LAK ΔSCF on r²SCAN geometries gives an O atom (neighbours Zn at 1.92 Å (which has 4 O), In at 2.00 Å (4 O), In at 2.08 Å (5 O); 2.39 Å from the defect) at an O vacancy (charge +2; the missing O was bonded to 3 In; nearest metals In at 2.4 Å, In at 2.6 Å, In at 2.9 Å, Zn at 3.1 Å and In at 4.0 Å) in amorphous InGaZnO4 of low density (4.75 g/cm³) (remark: not checked against measurements; a learned potential made the glass; without the cell's charged background, about 0.2 eV higher per unit of positive charge) a XPS chemical shift ΔEb of the O 1s level relative to its mean in the defect-free film of 0.44 eV.